Simulation summary

| compound | space group | system | measured | functional | remark | result |
|---|---|---|---|---|---|---|
| (1 0 1) Al2Ru surface | I4/mmm | slab thickness = 11.7 Å | - | HSE | doubtful: the k-mesh, or the interpolation on it, may be too coarse | electron work function 4.24 eV |
| MgNb2O8Zr | P2 | vanadium at the Zr position, on 1 of 4 sublattice sites | - | HSE | - | theoretical occupied-unoccupied gap 2.960 eV; net magnetic moment of the simulation cell (spin only) 1 Bohr magnetons; largest single-site spin moment (m_max) 0.846 Bohr magnetons |
| LiSrP | P-6m2 | (11-20) surface, 10.6 Å film | - | LDA | - | EA 2.93 eV |
| CuSe2 | - | slab model of the (10-10) surface, ca. 10 Å thick, outermost selenium exchanged for tellurium | - | LDA | - | density of states within about 0.2 eV of the Fermi energy 0.503 states/eV per atom |
| monoclinic Ag2CO3 | - | Lu at the Ag position, dopant: Lu, 8.33% | undoped Ag2CO3 (monoclinic, P21/m): band gap = 2.5 eV | DD-r2SCANH | - | theoretical largest gap near EF 2.086 eV; theoretical occupied-unoccupied gap 2.086 eV |
| Sc2C | P-3m1 | Nb substituting for Sc, 1 in 18 | - | r²SCAN | - | substitutional energy 0.38 eV |
| Cu3NiSe4 | P-43m | - | - | TM | - | atomic volume 18.9 Å^3/atom |
| Co9FeIn2N3 | P-3m1 | - | - | N12 | doubtful: it includes the strain energy of another functional's geometry | formation energy referenced to the Pm-3m phases of FeCo3N and InCo3N 1.274 meV/atom |
| chalcopyrite AgAlTe2 | - | - | a = 6.309, c = 11.85 Å (chalcopyrite, 298 K) | r²SCAN | - | cell length a 6.403 Å; unit-cell edge length c 12.01 Å |
| MoCr | Pm-3m | (110) surface, 8.4 Å film | - | MS-PBEl | - | theoretical bandgap 0.00 eV |
| CoCu2Ni | R-3m | - | - | HSE | doubtful: the cells may be in different spin or electronic states, so their differences needn't come from the stated change | density of states within about 0.2 eV of the Fermi energy 0.209 states/eV per atom; spin polarization near the Fermi level -2.78 %; largest single-site spin moment (m_max) 2.077 Bohr magnetons |
| ScBi3O6 | P21/c | - | - | GGA-PBEsol | - | E_form -1.80 eV atom⁻¹ |
| Si5Sn2 | C2/m | B at the Si position (site 2 of 5), on 1 of 30 sublattice sites | - | r²SCAN | - | substitutional energy 1.33 eV |
| ordered Zr0.5Ti1.5Ni2InSb | C2 | - | - | r²SCAN | - | atomic volume 17.6 Å^3/atom |
| Co5RuTa2 | Cmmm | Zr at the Ta position, on 1 of 8 sublattice sites | - | r2SCAN+SOC | doubtful: it includes the strain energy of another functional's geometry | substitutional energy 0.41 eV |
| Nb2W | - | (001) film, about 10 Å thick, with Si for the outermost Nb | - | GGA-PBEsol | - | density of states within about 0.2 eV of the Fermi energy 0.662 states/eV per atom |
| Zn2Ge3O8 | C2/m | (100) surface, 9.6 Å film | - | HSE | - | surface energy per unit area 0.49 J/m² |
| CoNb5Ni5Ti | Imm2 | - | - | r²SCAN | - | atomic volume 14.0 Å^3/atom |
| (1 0 1) Al2InTi3 surface | P4/mmm | slab thickness = 8.4 Å | - | r²SCAN | - | average nearest-neighbour interatomic distance 2.728 Å; film thickness measured between the outermost atomic centers 7.133 Å; smallest interatomic separation 2.640 Å |
| GeLi2RaSeTe3 | Cm | - | - | r²SCAN | - | electron effective mass 0.36 m_e |
| La3Y5Bi4As2Te2 | Cm | - | - | HSE | - | theoretical bandgap 0.00 eV |
| F5KN2O2S | P2_1/m | P at the N position (2-fold site), on 1 of 8 sublattice sites | - | PET-OMAD-S+D3(BJ) (machine-learned potential) | - | substitutional energy 0.47 eV |
| ordered ScSe0.25S0.75 | P6_3/mmc | neutral Sc vacancy (next to 3 S and 3 Se), 48-atom supercell | - | GGA-PBEsol | - | density of states within about 0.4 eV of the Fermi energy 0.428 states/eV per atom |
| AlCaSiZn2 | - | slab model of the (100) surface, ~12 Å slab cut parallel to {100} of the tetragonal parent structure, with Sr occupying the outermost Ca sites | - | r²SCAN | - | density of states within about 0.2 eV of the Fermi energy 0.324 states/eV per atom |